First-principles data

| Compound | Space group | Case | Method | Nearest-neighbor distance averaged over all atoms [Å] | Geometric slab thickness excluding atomic radii [Å] | Shortest interatomic distance [Å] |
|---|---|---|---|---|---|---|
| full-Heusler LiPd2Ge | - | (110) surface, 8.5 Å film | GGA-PBEsol | 2.528 | 7.184 | 2.472 |
| Cu2NiSn | #63 | (001) surface, 8.6 Å film | GGA-PBE | 2.596 | 6.978 | 2.567 |
| HfPtSi | #62 | (001) surface, 15.1 Å film | GGA-PBE | 2.564 | 13.75 | 2.452 |
| Nb4Ta2C3 | C2/m | (110) surface, 9.2 Å film | GGA-PBE | 2.135 | 8.377 | 2.050 |